Calculated properties

With HSE06 + one-dimensional multiphonon theory, we obtain for a defect pair of a Be atom occupying a Ga lattice site and a vacant N site in GaN (overall spin moment 0 μB when the defect charge is +2, 1 μB when it is +1) (remark: one charge is never the lowest (negative U); from an extrapolated curve; other routes probably dominate; such values missed their lab check badly, and real capture can be far faster) a direct multiphonon capture cross-section at 300 K (electron capture at charge +2) of 9.1e-16 cm², a direct multiphonon capture cross-section at 150 K (electron capture at charge +2) of 1.6e-16 cm², a direct multiphonon capture cross-section at 450 K (electron capture at charge +2) of 3.5e-15 cm², a direct multiphonon capture coefficient at 300 K (electron capture at charge +2) of 2.4e-08 cm³/s and an activation energy of the capture cross-section near 300 K (electron capture at charge +2) of 0.08 eV.